{"compound": "gas-phase ligand exchange via proton transfer RhF6 + HN(CH3)2 → Rh(N(CH3)2)F5 + HF", "method": "PW6B95-D3(BJ)//ωB97X-D3(BJ)", "remark": "the same calculation in ωB97M-V missed its lab check on activation energies; spin-contaminated", "ΔH‡(298 K) relative to separated reactants on the doublet surface [kJ mol⁻¹]": -119.2}
{"compound": "amorphous In-Zn oxide (In:Zn = 5:1)", "system": "H atom (neighbours In at 1.86 Å (which has 4 O), In at 2.06 Å (5 O), In at 2.33 Å (5 O); nearest O at 2.53 and 2.63 Å) at an O vacancy holding one H (charge +1; as H on metal; the missing O was bonded to 3 In; nearest metals In at 2.0 Å, In at 2.0 Å, In at 2.2 Å, Zn at 3.3 Å and In at 3.6 Å)", "method": "HSE06 on r2SCAN geometries", "remark": "such values missed their lab check, which had only other elements; a learned potential made the glass", "²H quadrupolar coupling constant (C_Q) [MHz]": 0.056, "electric-field-gradient (EFG) asymmetry η": 0.28}
{"compound": "Al3Zr", "space_group": "I4/mmm, No. 139", "system": "free-standing 1.08 nm thick (001) film, D0₂₃, 7 layers, double-sided Al termination with the cleavage plane 2.14 Å above the next Al/Zr layer, 300 K, conduction along [110]", "method": "RPBE on rescaled r2SCAN geometries", "remark": "not checked against measurements", "ballistic Landauer conductance per width [G₀/nm]": 7.87, "area-normalized ballistic conductance [×10¹⁵ S/m²]": 0.560, "specific ballistic conductance (G/A) divided by its bulk value": 1.33, "σ/σ_bulk (same constant τ)": 1.19}
{"compound": "adsorbate-free α-Al2O3(1-102)", "system": "ordered monolayer of the thiol C12H26S (R-SH → RS* + H*, R = dodecyl, H* on a surface anion)", "method": "r2SCAN+rVV10 on rev-vdW-DF2 geometries", "remark": "not checked against measurements; a small difference, which magnifies errors", "ΔE_rxn per additional molecule for a coverage change from 2.74 to 4.11 nm⁻² (exothermic if negative) [eV]": -3.1}
{"compound": "RuSi", "space_group": "Pm-3m, No. 221", "system": "vacancy-assisted antimony migration, substitutional on the Si site, paired with V_Si", "method": "optB86b-vdW on r2SCAN geometries", "remark": "not checked against measurements", "Eb(solute–vacancy), with Eb > 0 for attraction [eV]": 0.51}
{"compound": "amorphous SiO2 with a surface OH density of 4.1 nm⁻²", "system": "band of the bend of OH bonded to Si (mixed with the Si-O stretch of OH bonded to Si; the lower in wavenumber of 2 such; one mode per cell) at the reacting site before the step O-SiHCl2* + H2O → O-SiHCl(OH)* + HCl (earlier: SiHCl3 binds at O-H and loses Cl as HCl), supercell cross-section 1.5 nm²", "method": "r2SCAN+rVV10", "remark": "one small patch, and a learned potential made the glass", "fraction of the band's vibrational character from the assigned motion [%]": 44}
{"compound": "4H-SiC(0001), with one H on each top Si atom, after replacing 9.2 H per nm² by Br", "system": "0.98 nm² cell", "method": "r2SCAN+rVV10", "remark": "a rebuilt layer, which a real surface needn't reach; from a provisional projection; on the hexagonally stacked one of this polytype's two terraces", "mean ICOHP per Br–Si bond, added Br with 1 Si neighbours [eV]": -6.87, "mean BO(Br–Si) by ICOBI, added Br bonded to 1 Si": 0.92}
{"compound": "amorphous phase of In-Ga-Zn-O with 10:1:1 cation stoichiometry", "system": "no defects", "method": "HSE06 ΔSCF on r2SCAN geometries", "remark": "such values missed their lab check; a learned potential made the glass", "highest value over 7 quenched samples of the change in the mean O 1s less In 3d binding-energy difference relative to crystalline In2O3 [eV]": -0.03, "sample-to-sample variation (1σ) of the shift in the average O 1s minus In 3d binding-energy separation for 7 quenched samples [eV]": 0.06, "ensemble-mean change over 7 quenched samples in the average O 1s minus Zn 2p binding-energy separation relative to crystalline ZnO [eV]": -0.48, "Δ(mean ΔBE O 1s − Zn 2p) vs crystalline ZnO, lowest among 7 quenched samples [eV]": -0.65, "highest value over 7 quenched samples of the change in the mean O 1s less Zn 2p binding-energy difference relative to crystalline ZnO [eV]": -0.29, "sample-to-sample variation (1σ) of the shift in the average O 1s minus Zn 2p binding-energy separation for 7 quenched samples [eV]": 0.12}
{"compound": "substrate-free ZrO2 film with a thickness of 6 cation layers, cut parallel to the (100) plane of the polar Pca21 crystal", "system": "spontaneous polarization along c, 1×2 cell, bare surfaces, co-doped with 1 Y (on Zr) and 1 H (interstitial) per 51 Å², dopants in the subsurface (second) cation plane", "method": "one-shot HSE06 on r2SCAN+rVV10 orbitals and geometries", "remark": "not checked against measurements; the doped film is only metastable; includes a move of the H to the surface", "doping energy with bixbyite Y2O3 and H2O as reservoirs and monoclinic ZrO2 as product phase [eV per Y]": -0.769}
{"compound": "polar o-Hf0.5Zr0.5O2 with 12.5% of the cations replaced by Ce", "system": "in-plane cell vectors of the polar phase's (001) plane scaled by -2% biaxial strain, own orientation of lowest energy, one special quasi-random Hf14Zr14Ce4O64 cell", "method": "r2SCAN+rVV10", "ECN of O": 3.4, "average bond length of O [Å]": 2.150}
{"compound": "oxygen vacancy with an added nitrogen atom near the interface of orthorhombic Hf0.5Zr0.5O2(100) deposited on amorphous Al2O3", "system": "0.7 Å into the a-Al2O3 from interface 1", "method": "hybrid DFT (HSE06)", "remark": "one site in one model; a metastable level; the passivant doesn't stay bonded at the defect; this method missed its lab check", "ε(+4/+3) − E_VBM (orthorhombic Hf0.5Zr0.5O2) [eV]": 1.59}
{"compound": "amorphous ternary oxide containing indium and zinc in a mole ratio of 1 to 5", "system": "no defects", "method": "r2SCAN ΔSCF", "remark": "such values missed their lab check; a learned potential made the glass", "highest value over 6 quenched samples of the change in the mean O 1s less Zn 2p binding-energy difference relative to crystalline ZnO [eV]": -0.37, "sample-to-sample variation (1σ) of the shift in the average O 1s minus Zn 2p binding-energy separation for 6 quenched samples [eV]": 0.07}
{"compound": "beta-Si3N4", "space_group": "P63/m", "system": "C on N's site next to Ge on Si's site, in its lowest form at each charge", "method": "DFT (r2SCAN)", "remark": "not checked against measurements", "(+1/0) CTL above the VBM [eV]": 0.38, "pressure coefficient of the energy separation from the VBM up to the (+1/0) level [meV/GPa]": 16, "pressure derivative of the (+1/0) level depth below the conduction-band minimum [meV/GPa]": -2}
{"compound": "BN", "space_group": "F-43m", "system": "O on N's site next to a vacancy of B, charge +1, spin 3/2, about C3v symmetry, nucleus: B with 4 N at 1.53 to 1.57 Å, 1.53 Å from the atom with the most spin, mean of 6 alike", "method": "r2SCAN on HSE06 geometries", "remark": "a state with opposed spins is lower; not HSE06's ground state", "nuclear quadrupole coupling constant of ¹¹B [MHz]": 0.27, "net unpaired spin inside the atomic Voronoi polyhedron [electrons]": -0.009}
{"compound": "amorphous ternary oxide containing gallium and zinc in a mole ratio of 2 to 1", "system": "Ga atom (bonded to 5 O; to 4 O without the defect; 2.85 Å from the defect) at interstitial H (charge -1; as H on metal; nearest metals Zn at 1.7 Å, Ga at 1.7 Å, Ga at 2.8 Å, Ga at 3.0 Å and Ga at 3.4 Å)", "method": "DFT (r2SCAN)", "remark": "such values missed their lab check; a learned potential made the glass; usually not the lowest form at this charge", "⁷¹Ga C_Q [MHz]": 24.5, "electric-field-gradient (EFG) asymmetry η": 0.27}
{"compound": "(-111) face of bare monoclinic ZrO2", "system": "ordered monolayer of the phosphonic acid C11H26NO3P (R-PO(OH)2 → RPO3H* + H*, R = 11-aminoundecyl, H* on a surface anion), grafting density 2.25 molecules/nm², 1 per simulation cell", "method": "BEEF-vdW on rev-vdW-DF2 geometries", "remark": "this kind of calculation missed its lab check; such changes were mostly too negative; protons moved, so the layer isn't quite the equation's product", "work function shift ΔΦ on coating (vacuum-level step, excluding band bending) [eV]": -1.36}
{"compound": "oxygen interstitial near the heterointerface of an amorphous SiO2 film on amorphous InGaZnO4", "system": "5.1 Å deep into amorphous InGaZnO4 (interface 1), Q = +2 bonded to 1 O, Q = 0 bonded to 1 Ga + 1 In + 1 Zn", "method": "HISS", "remark": "one site in one model; includes a wider rearrangement of the stack; the defect moves or rebonds away from this site; not converged with the cell's size; its depth differs with its charge; the same calculation in HSE06 missed its lab check", "Fermi level above the amorphous InGaZnO4 VBM at which charge states +2 and 0 have equal formation energy [eV]": 2.08}
{"compound": "Mo-doped Zn2SnO4 (P4122), 12.5% Mo_Sn, 1.5×10²¹ cm⁻³", "system": "periodically repeated neutral dopants, lattice constants fixed at the undoped r2SCAN values, no SOC", "method": "DFT (r2SCAN)", "remark": "not checked against measurements", "shift of the valence band maximum on doping, referenced to the host atomic cores [eV]": -0.014, "unfolded weight at the valence band edge Ev [%]": 97, "projection of the VBM state onto Mo [%]": 0.3, "difference in valence band edge energy between spin channels (minority minus majority) [eV]": 0.015, "conduction-band shift ΔEc relative to the undoped crystal, aligned at the host cores [eV]": 0.155, "band-unfolding weight of the CBM state [%]": 94}
{"compound": "the gas-phase oxidative addition MoHCp(CO)2 + CH3CH2I → MoH(C2H5)CpI(CO)2", "method": "transition-state theory with Eckart tunneling on PBE0-D3(BJ)//ωB97X-D3(BJ)", "remark": "the same calculation in ωB97M-V missed its lab check on rates; may be far slower at low pressure; backside and radical paths weren't searched", "log₁₀[k∞(100 °C)/(cm³ molec⁻¹ s⁻¹)]": -18.4, "log₁₀[k∞(200 °C)/(cm³ molec⁻¹ s⁻¹)]": -17.9, "log₁₀[k∞(300 °C)/(cm³ molec⁻¹ s⁻¹)]": -17.4, "log₁₀[k∞(400 °C)/(cm³ molec⁻¹ s⁻¹)]": -17.1}
{"compound": "cleavage of the Si–O bond by HF in water for the Si(OH)2F-OSiH3 cluster model of SiO2", "system": "6 additional explicit water molecules, 1 M etchant, associative mechanism", "method": "ωB97M-V/SMD//B3LYP-D4", "remark": "this method missed its lab check", "ΔG(separated reactants → reactant complex) at 25 °C [kJ mol⁻¹]": 17.4, "Gibbs energy of activation Δ‡G for TS1 measured from the isolated reactants (formation of the Si-F bond, 25 °C) [kJ mol⁻¹]": 33.4, "free-energy difference at 25 °C (first intermediate, an adduct, minus separated reactants) [kJ mol⁻¹]": 15.3, "ΔG(separated reactants → TS2) at 25 °C (H transfer) [kJ mol⁻¹]": 33.9, "ΔG(separated reactants → adduct Int2) at 25 °C [kJ mol⁻¹]": 30.9, "Gibbs free energy of TS3 (Si-O bond cleavage) relative to the separated reactants at 25 °C [kJ mol⁻¹]": 33.0}
{"compound": "bare InN(10-10) surface", "system": "reaction N2H4(g) → NH2* + NH2* (dissociative adsorption; NH2 goes to the N atom and NH2 to the In atom) at two bonded surface atoms (bare In and bare N), periodic surface cell, 1.61 nm²", "method": "r2SCAN+rVV10", "TS distance between the two N atoms that become bonded [Å]": 1.87, "d(N–In) at the TS (bond formed) [Å]": 3.68, "TS bond length of the N–N bond that is cleaved [Å]": 2.22, "lower bound on the imaginary mode frequency at the first-order saddle point [cm-1]": 714}
{"compound": "the second transition state in the aqueous cleavage of the Ge-N bond of GeF3-NH2 (a cluster model of the oxidised surface of a nitride of Ge) by HF2⁻", "system": "3 further explicit waters, etchant at 1 mol/L, associative path; at this point: 2 H transfers", "method": "ωB97M-V/SMD//B3LYP-D4", "bond order (Wiberg) of the Ge–N linkage to the departing fragment": 0.82, "IAO partial charge of the central Ge [e]": 1.83, "IAO partial charge of the leaving nitrogen atom [e]": -0.96}
{"compound": "hydroxylated monoclinic HfO2(-111) with terminal and bridging OH densities of 2.3 and 2.3 nm⁻² respectively", "system": "band of the bend of OH bonded to two Hf (the lower in wavenumber of 2 such; one mode per cell) at the reacting site before the step OH* + MeSO3H → O3SMe* + H2O, supercell cross-section 1.3 nm²", "method": "r2SCAN+rVV10", "remark": "not checked against measurements", "out-of-plane IR intensity per cell [km/mol]": 35}
{"compound": "OsAl", "space_group": "Pm-3m", "system": "free-standing 0.8 nm diameter [110] nanowire, 16 atoms per repeat, as Al8Os8", "method": "RPBE on rescaled r2SCAN geometries", "remark": "partly reconstructed from the ideal cut; functionals differ widely on its moments; its moments gain little, and may vanish with more k-points", "N(EF) [states/(eV atom)]": 0.594}
{"compound": "gas-phase dissociation W(CO)4(thf)⁺ → W(CO)3(thf) + CO⁺", "system": "thf: tetrahydrofuran", "method": "ωB97M-V//ωB97X-D3(BJ)", "remark": "not checked against measurements; far from the other functionals", "dissociation energy D_0 [eV]": 9.21}
{"compound": "gas-phase dissociative ionization e⁻ + Mg(EtCp)(OH) → Mg(EtCp)⁺ + OH + 2 e⁻", "method": "r2SCAN-D4//ωB97X-D3(BJ)", "remark": "not checked against measurements", "thermochemical threshold at 0 K [eV]": 10.94}
{"compound": "TiAlN2", "space_group": "I41/amd, No. 141", "system": "bismuth dopant on a titanium site, alloy with ordered site occupancies", "method": "PBEsol on r2SCAN geometries", "remark": "not checked against measurements", "solution energy of Bi relative to bulk Bi and bulk Ti [eV]": 9.70}
{"compound": "atomic Br adsorbed on Mo(321) precovered with 6.3 Br per nm²", "system": "1.11 nm² cell", "method": "optB88-vdW//rev-vdW-DF2", "remark": "the same calculation in rev-vdW-DF2 missed its lab check on clean surfaces", "ΔE_ads (negative for stable adsorption) [eV]": -3.25, "ΔE_ads relative to the clean surface (positive = weaker adsorption) [eV]": 0.99}
{"compound": "[CoBr2(H2O)4] (solvent: water)", "system": "S = 3/2 state in an octahedral environment", "method": "B3LYP-D4/C-PCM with no outer waters", "highest ν_harm [cm-1]": 3819}
{"compound": "oxygen interstitial near the heterointerface of an amorphous Al2O3 film on amorphous InGaZn4O7", "system": "host a-Al2O3, depth from interface 1: 0.1 Å, bonded neighbors: 2 O at q = +2, 2 Al and 3 Zn at q = -2", "method": "hybrid DFT (HSE06)", "remark": "one site in one model; a metastable level; not converged with the cell's size; its depth differs with its charge; this method missed its lab check; includes rebonding", "1D configuration coordinate offset ΔQ, charge states +2/+1 [amu^½ Å]": 19.4}
{"compound": "ordered GeSe0.75S0.25", "space_group": "P-1, No. 2", "system": "hydrogen interstitial, alloy with ordered site occupancies", "method": "hybrid DFT (HSE06)", "remark": "a lower state may be missing", "upper limit of the stable charge-state range [e]": 1, "minimum stable charge q_min [e]": -1}
{"compound": "LuPdGe", "space_group": "Imm2, No. 44", "system": "DFT-r2SCAN optimised structure, a0 < c0 < b0", "method": "r2SCAN + Boltzmann transport with a constant relaxation time", "remark": "this method missed its lab check on Hall coefficients for a constant mean free path; so anisotropic that a polycrystal's value can lie far from the mean", "initial slope dρ_H/dB of the ordinary Hall resistivity for B ∥ a at 295 K (negative if electron-like) [×10⁻¹⁰ m³/C]": 4.95, "ordinary Hall coefficient R0 at 295 K in a weak field parallel to b (negative for electron-like carriers) [×10⁻¹⁰ m³/C]": 13.8, "low-field ordinary Hall coeff. (295 K, B ∥ c, n-type negative) [×10⁻¹⁰ m³/C]": 8.11, "direction-averaged initial slope dρ_H/dB of the ordinary Hall resistivity at 295 K (negative if electron-like) [×10⁻¹⁰ m³/C]": 8.95}